Computed values

ScCuSSe (C2/m), (110) surface, 10.7 Å film by r2SCAN+SOC (remark: doubtful: it includes the strain energy of another functional's geometry) → surface energy γ 0.7 J/m²
CdBeSe$_{2}$ (Pmn2$_{1}$, orthorhombic), (100) facet, 7.8 Å thick layer by r2SCAN+SOC → E$_{vac}$ − E$_{CBM}$ 3.5 eV
In$_{4}$Zn$_{3}$AgBa$_{2}$ (C222, orthorhombic), point defect $\mathrm{Cd_{In}}$ (site 2 of 3), sublattice concentration 1/12 by GGA-PBEsol → density of states within about 0.4 eV of the Fermi energy 0.540 states/eV per atom
InLa$_{8}$Mg$_{2}$ (C2/m, monoclinic), (110) facet, 10.4 Å thick layer by r2SCAN+SOC → workfunction 2.8 eV
VHf$_{4}$C$_{5}$ (I4/mmm, tetragonal), (110) facet, 9.1 Å thick layer by GGA-PBEsol → workfunction 3.9 eV
MgRh4Zn3 (R-3m), (11-20) surface, 8.5 Å film by N12 (remark: doubtful) → density of states within about 0.2 eV of the Fermi energy 0.924 states/eV per atom
Ba$_{2}$NH (P$\bar{3}$m1, trigonal), (11$\bar{2}$0) facet, 7.7 Å thick layer by r²SCAN → valence band maximum below the vacuum level 1.5 eV
La4AgIn (P4/mmm), (110) surface, 11.1 Å film by HSEsol → workfunction 3.1 eV
ScSbSeTe$_{2}$ (P1, triclinic), neutral point defect $\mathrm{V_{Sc}}$ (site 3 of 3), 30-atom simulation cell by vdW-DF-cx (remark: doubtful: the cell, or its vacuum, may be too small for this result) → calculated maximum gap around the Fermi energy 0.445 eV
Ti2PdSi2 (C2/m), As substituting for Si (next to 3 Pd, 1 Si and 5 Ti), 1 in 12 by r2SCAN+SOC → ΔE$_{sub}$ 0.5 eV
CaY3 (P63/mmc), (10-10) surface, 12.6 Å film by LDA (remark: doubtful: it includes the strain energy of another functional's geometry) → surface energy γ 1.0 J/m²
ZnRhFeTa (F$\bar{4}$3m, cubic), (110) facet, 4.2 Å thick layer by GGA-PBEsol → net magnetic moment μ 0.2 Bohr magnetons per atom
Hg$_{3}$Cd$_{2}$STe$_{4}$ (Cm, monoclinic), (010) facet, 4.5 Å thick layer by r²SCAN → nearest-neighbor distance averaged over all atoms 2.656 Å, distance between the top and bottom atomic planes of the slab 3.257 Å, shortest interatomic contact 2.480 Å
ZrTiPb$_{2}$O$_{6}$ (Pmm2, orthorhombic) by LDA → calculated E$_{g}$ 2.2 eV
Ti$_{4}$P$_{3}$ (I$\bar{4}$3d, cubic), point defect $\mathrm{Se_{P}}$, sublattice concentration 1/12 by r²SCAN → density of states within about 0.4 eV of the Fermi energy 0.692 states/eV per atom
ordered AlP$_{0.4}$Sb$_{0.6}$ (Imm2, orthorhombic), neutral point defect $\mathrm{V_{Sb}}$ (site 1 of 2), 30-atom simulation cell by r²SCAN → net μ$_{spin}$ per cell 1 μ_B, largest on-site spin moment 0.222 μ_B
Au$_{2}$Pt (I4/mmm, tetragonal), point defect $\mathrm{Fe_{Pt}}$, sublattice concentration 1/9 by r²SCAN → spin polarization near E$_{F}$ -16.55 %, largest on-site spin moment 3.583 μ_B
PdHfGe (Pnma, orthorhombic) by r2SCAN+D3(BJ)+SOC → formation energy from the elements -0.9 eV/atom
HgCdSeTe (P1, triclinic) by GGA-PBEsol (remark: doubtful: the k-points may have missed a band edge, or a crossing of bands) → calculated ε(lowest unoccupied) − ε(highest occupied) 0.019 eV
ordered Hf$_{0.5}$Zr$_{1.5}$S$_{3}$ (C2/m, monoclinic), (010) facet, 10.7 Å thick layer by r²SCAN → workfunction 4.0 eV
Zr$_{8}$Si (I4/mmm, tetragonal), (001) facet, 8.4 Å thick layer by PET-OMat-S (machine-learned potential) → surface energy γ 1.4 J/m²
HfNbTi2O8 (#65) by AM05 → net magnetic moment μ 0.0 Bohr magnetons per atom
AlAg$_{5}$Au$_{2}$ (Pbam, orthorhombic), neutral point defect $\mathrm{Ag_{Al}}$, 32-atom supercell, elemental reference states by HSE06 (remark: doubtful: it includes the strain energy of another functional's geometry) → defect formation enthalpy ΔH$_{f}$ 0.5 eV
Pt$_{2}$YMg (P4/mmm, tetragonal) by r²SCAN (remark: doubtful: it relaxed to a cell whose proportions differ from the given one's by over 8%) → C13 113.6 GPa, C33 165.7 GPa, C44 46.96 GPa, Voigt-Reuss-Hill Poisson ratio ν$_{VRH}$ 0.367, longitudinal acoustic velocity (polycrystalline average) 3.900 km s⁻¹, transverse elastic wave velocity in the polycrystal 1.787 km s⁻¹
AlZn$_{8}$Mg$_{3}$ (R3m, rhombohedral) by PET-OMat-S (machine-learned potential) → formation energy from the elements -0.1 eV/atom
Ni$_{2}$PtFe$_{3}$, (110)-oriented film, roughly 7 angstroms thick, using the ordered phase's crystallographic axes, outermost iron atoms replaced by tungsten by GGA-PBEsol → net magnetic moment μ 0.4 Bohr magnetons per atom
VSnO4 (I41md), (100) surface, 9.8 Å film by r2SCAN+D3(BJ)-ATM → workfunction 5.3 eV
Zn$_{2}$SiO$_{4}$ (I$\bar{4}$2m, tetragonal), (101) facet, 8.1 Å thick layer by MACE-MPA-0 (machine-learned potential) → surface energy γ 0.6 J/m²
MgLaCuZn (F-43m), Ag substituting for Mg, 1 in 8 by HSEsol → density of states within about 0.4 eV of the Fermi energy 0.450 states/eV per atom
LiNbO3-type TiMgO$_{3}$ (R3c, rhombohedral), point defect $\mathrm{Cu_{Mg}}$, sublattice concentration 1/8 by r²SCAN → net μ$_{spin}$ per cell 0.999 μ_B, largest on-site spin moment 0.668 μ_B
Zr2Ta2MoC5 (C2/m), neutral C interstitial, 30-atom cell, from the pure elements by HSE06 (remark: doubtful: it includes the strain energy of another functional's geometry) → defect formation enthalpy ΔH$_{f}$ 3.3 eV
Tl$_{2}$CuAgCl$_{6}$ (I4/mmm, tetragonal), point defect $\mathrm{Ga_{Tl}}$, sublattice concentration 1/8 by GGA-PBEsol (remark: doubtful: the cell's symmetry or starting geometry may have kept it from a lower structure) → ΔE$_{sub}$ 1.0 eV